DFT results

Formula; Space group; Theory; Result
CmS₂; P2₁/c; r2SCAN; calculated smallest direct gap 0.94 eV
YCuSnSe3; P21/m; HSE06; calculated VBM–CBM gap 1.72 eV
Sr₃Fe₂GaO₉; P-3m1; r2SCAN+U; enthalpy of formation -2.26 eV per atom
Ta₂Nb₂Pd; Fmmm; r2SCAN; "interband imaginary permittivity ε″ at 3 eV 15; interband imaginary permittivity ε″ at 5 eV 14"
DyNi3Al9; R32; r2SCAN; "shortest Ni–Al bond length 2.31 Å; shortest Dy–Al bond length 2.97 Å"
YScAl₂; Fm-3m; r2SCAN; "mean net atomic charge of Y from Bader analysis 1.29 e; mean net atomic charge of Sc from Bader analysis 1.32 e; mean net atomic charge of Al from Bader analysis -1.30 e"
Ni₇Ga; Fm-3m; r2SCAN; magnetic moment per atom 0.51 Bohr magnetons per atom
Cs₄AmO₄; C2/m; HSE06; calculated VBM–CBM gap 1.85 eV
Pt₂Si₃; Pnma; r2SCAN; "unscreened intraband plasma energy 3.91 eV; lowest principal unscreened plasma frequency 1.80 eV; lowest volume plasmon energy Ep 20.71 eV; solar absorptance of an opaque sample 49 %; luminous transmittance T_lum for a 10 nm thin film 25 %; hyperbolic window width 0.00 eV"
FeNiIr2; I4/mmm; r2SCAN; magnetic moment per atom 0.00 Bohr magnetons per atom
CoUS₃; Pnma; r2SCAN; "elastic modulus c44 40.8 GPa; elastic modulus c55 56.0 GPa; elastic modulus c66 55.6 GPa"
In2WO4; P-3m1; r2SCAN+U shifted to the HSE06 gap; "ordinary refractive index at 589 nm 2.48; RI at 589 nm (along c) 2.26"
Ba2CeCdS5; Cmc21; r2SCAN+rVV10; VB1–VB2 splitting 0.02 eV
FeNi₁₂Al₃; P4/mmm; r2SCAN; enthalpy of formation -0.35 eV per atom
C₆H₁₃N₃O₂S; P-1; r2SCAN+rVV10; "conduction-band density-of-states effective mass 17 m_e; effective density of states at the conduction band edge at room temperature 1.8e+21 cm^-3; energy separation to the next conduction band 0.00 eV; hole eff. mass 3.8 m_e; effective hole mass for density of states calculations 3.3 m_e; effective valence band density of states (300 K) 1.5e+20 cm^-3"
Y₅Ga₂Sn₂; Cmce; r2SCAN; "interband imaginary permittivity ε″ at 3 eV 9.2; interband imaginary permittivity ε″ at 5 eV 9.1"